At the DFT (PBE) level, Cs2NiVCl6 in I4/mmm shows a density of 3.80 g/cm3, a crystal binding energy relative to isolated atoms of 3.36 eV/atom and a DOS at the Fermi level of 0.87 per eV per atom.